First-principles data

Within ωB97X-D3(BJ), the gas-phase reaction Al(CH3CH(CH3)O)(CH3)2 + cyclo[NHSiH2NHSiH2] → Al(cyclo[NSiH2NHSiH2])(CH3)2 + CH3CH(CH3)OH (second reactant: a molecular model of a silazane ring of two Si; surface modeled: silicon nitride) (remark: a structure keeps a stray imaginary mode) is found to have a reaction entropy at 298 K and 1 bar of -3.6 J/(mol K) and a zero-point contribution to the reaction enthalpy of 1.1 kJ/mol.
Within ωB97X-D3(BJ), the gas-phase reaction Mo(cyclo[CH2CHCHCHCHCHCH])(CO)2 + Si(OH)2(OSiH3)2 → MoH(cyclo[CH2CHCHCHCHCHCH])(OSi(OH)(OSiH3)2)(CO)2 (second reactant: a molecular model of a geminal silanol; surface modeled: silica) is found to have a reaction entropy at 298 K and 1 bar of -212.1 J/(mol K) and a zero-point contribution to the reaction enthalpy of 0.0 kJ/mol.
Within ωB97X-D3(BJ), the oxygen-transfer redox reaction MoO2F2(g) + CO(g) → MoOF2(g) + CO2(g) is found to have a reaction entropy at 298 K and 1 bar of 16.6 J/(mol K) and a zero-point contribution to the reaction enthalpy of 5.0 kJ/mol.
Within ωB97X-D3(BJ), the gas-phase abstraction NbH3Cp2 + H → NbH2Cp2 + H2 is found to have a reaction entropy at 298 K and 1 bar of 25.2 J/(mol K) and a zero-point contribution to the reaction enthalpy of 0.5 kJ/mol.
Within ωB97X-D3(BJ), the gas-phase silylation Ir(EtCp)(chd) + SiH4 → Ir(SiH3)(chd) + EtCpH (EtCpH: 1-ethylcyclopentadiene, chd: 1,3-cyclohexadiene) is found to have a reaction entropy at 298 K and 1 bar of 61.0 J/(mol K) and a zero-point contribution to the reaction enthalpy of 3.2 kJ/mol.
the bimolecular gas-phase exchange SiH3N(CH3)2 + BH3 → SiH4 + BH2N(CH3)2 was studied in ωB97X-D3(BJ), where its reaction entropy at 298 K and 1 bar equals -21.0 J/(mol K) and its zero-point contribution to the reaction enthalpy equals 6.9 kJ/mol.
Within ωB97X-D3(BJ), the gas-phase ligand exchange VOCl3 + Si2H6 → VH(O)Cl2 + SiH3SiH2Cl is found to have a reaction entropy at 298 K and 1 bar of 30.7 J/(mol K) and a zero-point contribution to the reaction enthalpy of -0.9 kJ/mol.
Within ωB97X-D3(BJ), the gas-phase silylation reaction TiCl4 + Si2H6 → Ti(SiH3)Cl3 + SiH3Cl is found to have a reaction entropy at 298 K and 1 bar of 18.5 J/(mol K) and a zero-point contribution to the reaction enthalpy of 0.8 kJ/mol.
Within ωB97X-D3(BJ), the gas-phase reaction ZrCl4 + N2H4 → Zr(NH2NH)Cl3 + HCl is found to have a reaction entropy at 298 K and 1 bar of -6.7 J/(mol K) and a zero-point contribution to the reaction enthalpy of -11.7 kJ/mol.
the gas-phase oxidative addition Ru(Me-amd)2(CO) + SiH4 → RuH(Me-amd)2(SiH3)(CO) (Me-amd: N,N'-dimethylacetamidinate) was studied in ωB97X-D3(BJ) (remark: a species has a lower, rearranged form; the bond is only partly broken in the product), where its reaction entropy at 298 K and 1 bar equals -172.2 J/(mol K) and its zero-point contribution to the reaction enthalpy equals 15.4 kJ/mol.
Within ωB97X-D3(BJ), the gas-phase silylation Ir(MeCp)(chd) + SiH4 → Ir(SiH3)(chd) + MeCpH (MeCpH: 1-methylcyclopentadiene, chd: 1,3-cyclohexadiene) is found to have a reaction entropy at 298 K and 1 bar of 57.5 J/(mol K) and a zero-point contribution to the reaction enthalpy of 3.2 kJ/mol.
the gas-phase abstraction Pt(MeCp)(CH3)3 + Cl → Pt(MeCp)(CH2)(CH3)2 + HCl was studied in ωB97X-D3(BJ), where its reaction entropy at 298 K and 1 bar equals 26.6 J/(mol K) and its zero-point contribution to the reaction enthalpy equals -18.8 kJ/mol.
Within ωB97X-D3(BJ), the gas-phase reaction Si(CH3)2(N(CH3)2)2 + HOSiH2OSiH2OH → Si(CH3)2(N(CH3)2)(OSiH2OSiH2OH) + HN(CH3)2 (second reactant: a molecular model of a pair of neighbouring silanols; surface modeled: silica) is found to have a reaction entropy at 298 K and 1 bar of -30.6 J/(mol K) and a zero-point contribution to the reaction enthalpy of 7.0 kJ/mol.
Within ωB97X-D3(BJ), the bimolecular gas-phase exchange MoO2F2 + AlH3 → MoH(O)2F + AlH2F is found to have a reaction entropy at 298 K and 1 bar of 20.8 J/(mol K) and a zero-point contribution to the reaction enthalpy of 3.9 kJ/mol.
Within ωB97X-D3(BJ), the bimolecular gas-phase exchange BCl3 + SiH(CH3)3 → BHCl2 + SiCl(CH3)3 is found to have a reaction entropy at 298 K and 1 bar of 9.3 J/(mol K) and a zero-point contribution to the reaction enthalpy of 2.2 kJ/mol.
Within ωB97X-D3(BJ), the bimolecular gas-phase exchange SiHCl3 + AlH(CH3)2 → SiH2Cl2 + Al(CH3)2Cl is found to have a reaction entropy at 298 K and 1 bar of 4.9 J/(mol K) and a zero-point contribution to the reaction enthalpy of 4.9 kJ/mol.
the gas-phase silylation Ru(C2H5)Cp(CO)2 + SiH4 → Ru(SiH3)Cp(CO)2 + C2H6 was studied in ωB97X-D3(BJ), where its reaction entropy at 298 K and 1 bar equals 8.1 J/(mol K) and its zero-point contribution to the reaction enthalpy equals 9.2 kJ/mol.
Within ωB97X-D3(BJ), the gas-phase protolysis GeH4 + HI → GeH3I + H2 is found to have a reaction entropy at 298 K and 1 bar of -10.0 J/(mol K) and a zero-point contribution to the reaction enthalpy of -3.2 kJ/mol.
Within ωB97X-D3(BJ), the bimolecular gas-phase exchange HfF4 + SiH2Cl2 → HfClF3 + SiH2ClF is found to have a reaction entropy at 298 K and 1 bar of 16.3 J/(mol K) and a zero-point contribution to the reaction enthalpy of 1.1 kJ/mol.
Within ωB97X-D3(BJ), the gas-phase reaction CH3CH2SH + Si(OH)(OSiH3)3 → H2O + Si(OSiH3)3(SCH2CH3) (second reactant: a molecular model of a lone silanol; surface modeled: silica) is found to have a reaction entropy at 298 K and 1 bar of -47.7 J/(mol K) and a zero-point contribution to the reaction enthalpy of 2.1 kJ/mol.
the gas-phase oxidative addition of HCl to Ir(acac) to give IrH(acac)Cl (acac: acetylacetonate) was studied in ωB97X-D3(BJ), where its reaction entropy at 298 K and 1 bar equals -137.3 J/(mol K) and its zero-point contribution to the reaction enthalpy equals 7.0 kJ/mol.
the gas-phase reaction Si(CH3)3(OCH3) + Si(OH)(OSiH3)3 → Si(OH)(CH3)3 + Si(OCH3)(OSiH3)3 (second reactant: a molecular model of a lone silanol; surface modeled: silica) was studied in ωB97X-D3(BJ), where its reaction entropy at 298 K and 1 bar equals -0.6 J/(mol K) and its zero-point contribution to the reaction enthalpy equals -0.2 kJ/mol.
Within ωB97X-D3(BJ), the gas-phase ligand exchange SiHCl3 + SiH3N(CH3)2 → SiHCl2N(CH3)2 + SiH3Cl is found to have a reaction entropy at 298 K and 1 bar of -0.7 J/(mol K) and a zero-point contribution to the reaction enthalpy of 0.8 kJ/mol.
Within ωB97X-D3(BJ), the bimolecular gas-phase exchange MoCl4 + SiH2I2 → MoCl3I + SiH2ClI is found to have a reaction entropy at 298 K and 1 bar of 13.8 J/(mol K) and a zero-point contribution to the reaction enthalpy of 0.9 kJ/mol.
Within ωB97X-D3(BJ), the gas-phase ligand exchange BBr3 + Al(CH3)3 → BBr2CH3 + Al(CH3)2Br is found to have a reaction entropy at 298 K and 1 bar of 13.9 J/(mol K) and a zero-point contribution to the reaction enthalpy of 6.1 kJ/mol.
the gas-phase ligand exchange AlH(CH3)2 + AlH(CH3)2 → AlH2(CH3) + Al(CH3)3 was studied in ωB97X-D3(BJ), where its reaction entropy at 298 K and 1 bar equals -11.2 J/(mol K) and its zero-point contribution to the reaction enthalpy equals -0.7 kJ/mol.
Within ωB97X-D3(BJ), the gas-phase reaction MoH2Cp2 + Si(NH2)4 → MoH2(NHSi(NH2)3)Cp + CpH (second reactant: a molecular model of an amino group; surface modeled: silicon nitride) (remark: the new group bends back onto the metal, which a surface may not allow) is found to have a reaction entropy at 298 K and 1 bar of 25.8 J/(mol K) and a zero-point contribution to the reaction enthalpy of -3.5 kJ/mol.
the gas-phase reaction NbCl5 + N2H4 → Nb(NH2NH)Cl4 + HCl was studied in ωB97X-D3(BJ), where its reaction entropy at 298 K and 1 bar equals -22.1 J/(mol K) and its zero-point contribution to the reaction enthalpy equals -9.3 kJ/mol.
Within ωB97X-D3(BJ), the gas-phase protolysis NbF5 + HCOOH → Nb(HCOO)F4 + HF is found to have a reaction entropy at 298 K and 1 bar of -25.2 J/(mol K) and a zero-point contribution to the reaction enthalpy of -6.5 kJ/mol.
Within ωB97X-D3(BJ), the gas-phase silylation reaction ZnCl2 + SiH2Cl2 → Zn(SiHCl2)Cl + HCl is found to have a reaction entropy at 298 K and 1 bar of 5.5 J/(mol K) and a zero-point contribution to the reaction enthalpy of -5.5 kJ/mol.
Within ωB97X-D3(BJ), the bimolecular gas-phase exchange SiH2Cl2 + Al(C2H5)3 → SiHCl2CH2CH3 + AlH(C2H5)2 is found to have a reaction entropy at 298 K and 1 bar of 6.9 J/(mol K) and a zero-point contribution to the reaction enthalpy of -0.4 kJ/mol.
Within ωB97X-D3(BJ), the gas-phase reaction HfCpCl3 + SiCl(OSiH3)3 → HfCl4 + Si(OSiH3)3(cyclo[CHCHCHCHCH]) (second reactant: a molecular model of a chloride; surface modeled: silica) is found to have a reaction entropy at 298 K and 1 bar of -34.4 J/(mol K) and a zero-point contribution to the reaction enthalpy of -2.1 kJ/mol.